Computed values

gas-phase reaction [AlH2(OH)]2 → 2 AlH2(OH) | a collision-limit estimate on PBE0-D3(BJ) (remark: not checked against measurements) | log10 of an upper bound on the high-pressure rate constant in s⁻¹ at 200 °C -6.4 | log10 of an upper bound on the high-pressure rate constant in s⁻¹ at 300 °C -2.0 | log10 of an upper bound on the high-pressure rate constant in s⁻¹ at 400 °C 1.0
Cu-Al compound CuAl₂ in I4/mcm, No. 140, freestanding 1.84-nm-thick (110)-oriented thin film, 17-atomic-layer slab with two Al-terminated surfaces, each cleaved 1.35 Å above the underlying Al layer, top side carrying an ordered F adlayer of 4.9 × 10¹⁴ atoms/cm² | PBEsol on rescaled r2SCAN geometries | Fermi-level DOS normalized per conductor atom 0.347 states/(eV atom)
gas-phase ion-pair formation e⁻ + SiF2(OtBu) → SiF2⁻ + OtBu⁺ (rearranged) + e⁻ | PBE0-D3(BJ)//ωB97X-D3(BJ) (remark: not checked against measurements) | thermochemical reaction threshold ΔE(0 K) 8.41 eV
bare Au(111), ordered monolayer of the thiol C18H38S (R-SH → RS* + ½ H2, R = octadecyl), 4.58 molecules per nm², 1 per cell | rev-vdW-DF2 (remark: this kind of calculation missed its lab check; without the metal adatoms that real thiolates bind; such changes were mostly too negative; without the herringbone reconstruction) | change in work function after coating (Δφ) -1.44 eV
Co at the Cu(111)/TaN(0001) coincidence interface with N-terminated WC-type TaN, one solute per 0.66 nm² of interface, lattice-matched at 4:3 surface cells with a 30° twist, mismatch strain of -0.6% and -0.6% taken up by TaN | r2SCAN meta-GGA (remark: this method missed its lab check; an idealized interface, with no sites tried inside the TaN; the fracture surfaces are metastable) | Rice-Wang embrittlement energy per solute atom, signed negative for embrittlers and positive for cohesion enhancers, solute ending up on the TaN fracture surface -0.32 eV | ΔW_sep (solute on the TaN fracture surface) -0.08 J m-2
gaseous Ga(allyl)Me, name: (allyl)(methyl)gallium | ωB97M-V//ωB97X-D3(BJ) | Ga 4p component of the MO emptied upon vertical ionization 37 % | C 2p component of the MO emptied upon vertical ionization 27 % | Ga 4s component of the MO emptied upon vertical ionization 22 % | H 1s component of the MO emptied upon vertical ionization 4 % | proportion of the orbital losing an electron on vertical ionization that is not described by the free atoms' occupied shells 7 % | RMS radius of the orbital vacated by vertical ionization 2.0 Å
GeO2 on Ge(001) (model 2), O atom (bonded to 3 Ge at 1.85 to 1.95 Å; 1.9 Å from the defect's centre; 1.0 Å into the Ge from the interface) at a Ge dangling bond (backed by two O and one Ge) (charge +1; 0.2 Å into the amorphous GeO2 from the interface) in a stack | r2SCAN ΔSCF on HSE06 geometries (remark: atoms' shifts narrowly missed their lab check; one small model of the interface) | O 1s chemical shift relative to the same atom in the absence of the defect 1.49 eV
OH-terminated α-cristobalite SiO₂(101) bearing 4.9 single Si–OH groups per square nanometer, Cl atom (in Cl3GaHHfO2; bonded to Hf; one of 3 alike) of the adsorbed product of the step Ga-O-H* + HfCl4 → Ga-O-HfCl3* + HCl (earlier: GaMe3 binds at O-H and loses Me as CH4, then H2O replaces the grafted group's Me with OH, releasing CH4 (twice)), adsorbed at an areal density of 0.61/nm² | r2SCAN+rVV10 (remark: the product may have lower forms) | d_Cl-Hf 2.37 Å | height z (z = 0 at the top heavy atom of the adsorbate-free surface) 1.1 Å
zinc blende GaN with Sc on 4.17% of the cation sites, stress-free, one quasi-random Ga46Sc2N48 cell | DFT (PBEsol) (remark: not checked against measurements) | ΔE relative to wurtzite 15.8 meV per formula unit
gallium oxide (Ga₂O₃) in C2/m, No. 12, mode I cleavage on (2̄01), prototype: β-Ga2O3, cell: b < c < a, beta = 104°, cut: corrugated, interlock: 0.03 Å, termination: Ga/Ga | r2SCAN meta-GGA (remark: this cut was chosen for its relaxed work, and a flat one may break fewer bonds) | dangling-bond density of the as-cut surface 26.7 per nm²
near-interface regular Al–O bond, a-Al₂O₃ on a-In₃GaZn₂O₈, 0.0 Å into the amorphous Al2O3 from interface 1, total charge 0, reaction: among the atoms of Al-O + HF, a step that breaks Zn-O, Zn-O, O-H, O-Al and Al-O and forms Ga-O, Zn-O, Zn-O, Zn-O, O-H and Al-O | r2SCAN+rVV10 (remark: one path at one site in one model; may include a change elsewhere in the stack; not checked against measurements) | ΔE_IS vs. neutral site + HF(g) -0.50 eV | final-state energy, E_FS, with the bare neutral site and HF in the gas phase as the energy zero -0.69 eV
gas-phase reaction HN(CH3)2 + cyclo[OSiH2OSiH2OSiH2] → CH3N(CH3)SiH2OSiH2OSiH2OH, second reactant: a molecular model of a siloxane ring of three Si; surface modeled: silica | PW6B95-D3(BJ)//ωB97X-D3(BJ) (remark: not checked against measurements) | H(products) − H(reactants) at 298 K 19.0 kJ mol⁻¹
H-transfer step from adsorbed CH₂C(O)O to the Rh(211) surface, CH₂C(O)O* → CHC(O)O* + H* | rev-vdW-DF2 | TS C···H distance (bond cleavage) 1.60 Å | TS imaginary mode frequency with a frozen slab (absolute value) 820 cm⁻¹ | net QTAIM charge on the adsorbate in the transition state -0.78 e | change in forward activation energy on including zero-point energy -0.16 eV
surface-bound CH₃CH₂CH₃ on (210)-oriented HfSi (silicon termination, axial lengths b < c < a) | optB88-vdW//rev-vdW-DF2 (remark: the same calculation in rev-vdW-DF2 missed its lab check on binding energies) | harmonic Gibbs free energy of adsorption at 10 Pa and 200 °C 0.58 eV | harmonic Gibbs free energy of adsorption at 10 Pa and 300 °C 0.80 eV | harmonic Gibbs free energy of adsorption at 10 Pa and 400 °C 1.02 eV
amorphous In-Zn oxide (In:Zn = 1:5), Zn atom (neighbours O at 1.95, 1.97 and 2.15 Å; H at 1.61 Å; nearest metal Zn at 2.68 Å; 1.61 Å from the defect) at interstitial H (charge -1; as H on metal; nearest metals Zn at 1.6 Å, Zn at 1.7 Å, Zn at 2.7 Å, Zn at 2.8 Å and In at 2.8 Å) | LAK on r2SCAN geometries (remark: such values missed their lab check; a learned potential made the glass; usually not the lowest form at this charge) | nuclear quadrupole coupling constant C_Q of ⁶⁷Zn -27.9 MHz | asymmetry parameter η of the electric field gradient tensor 0.64
indium gallium zinc oxide (InGaZnO₄) in P2/m, No. 10, nitrogen atom occupying an oxygen lattice site, cation-ordered structure, O site coordinated by 2 Ga + 2 Zn, average distance 1.99 Å, total magnetic moment 2 μB for q = +1 and 1 μB for q = 0, metastable configuration for q = 0 | DD-r2SCAN (remark: one charge is never the lowest (negative U)) | charge-state transition level (+/0) referenced to the VBM 1.37 eV | donor ionization energy (+/0) 2.72 eV